Calculated properties

Task: estimate the r2SCAN result for Pd1 Rh4 Ta5 (space group P4/mmm, no. 123).
Answer: states at Fermi level with spin-orbit coupling 0.73 per eV per atom

Task: estimate the r2SCAN result for Hf4 N2 P1 Sn1 (space group P-6m2, no. 187).
Answer: states at Fermi level with spin-orbit coupling 0.26 per eV per atom

Task: estimate the r2SCAN result for Ge1 Pt2 Sc2 Si3 (space group Cm, no. 8).
Answer: states at Fermi level with spin-orbit coupling 0.25 per eV per atom

Q: What does r2SCAN+rVV10 give for Ag1 Bi1 In1 (space group F-43m, no. 216)?
A: The states at Fermi level with spin-orbit coupling is 0.47 per eV per atom.

Q: What does r2SCAN+U give for RaAc2Mn2O7 (space group I4/mmm)?
A: The states at Fermi level with spin-orbit coupling is 0.08 per eV per atom.

Task: estimate the r2SCAN result for Bi1 Ni4 Sb12 (space group Im-3, no. 204).
Answer: states at Fermi level with spin-orbit coupling 0.57 per eV per atom

Task: estimate the r2SCAN result for Zr6Mn2Au (space group Immm).
Answer: states at Fermi level with spin-orbit coupling 0.91 per eV per atom

Q: What does r2SCAN give for Au1 Pt1 Rh1 Zn3 Zr3 (space group P-6, no. 174)?
A: The states at Fermi level with spin-orbit coupling is 0.51 per eV per atom.

Q: What does r2SCAN give for Nb3 W13 (space group Amm2, no. 38)?
A: The states at Fermi level with spin-orbit coupling is 0.37 per eV per atom and the cohesive energy with spin-orbit coupling is 7.40 eV/atom.

Task: estimate the r2SCAN result for Ga3 La2 Mn1 Pt4 (space group P-4m2, no. 115).
Answer: states at Fermi level with spin-orbit coupling 0.63 per eV per atom

Q: What does r2SCAN+rVV10 give for Ho5Bi3 (space group Pnma)?
A: The states at Fermi level with spin-orbit coupling is 0.67 per eV per atom.

Q: What does r2SCAN give for C15 ErPt2?
A: The states at Fermi level with spin-orbit coupling is 0.49 per eV per atom.